DFT results

formula, space group, theory, ΔHf [eV atom⁻¹]
PbCuI₃, P6₃mc, r²SCAN+rVV10, -0.5
RbSrCl₃, Pnma, r²SCAN+rVV10, -2.7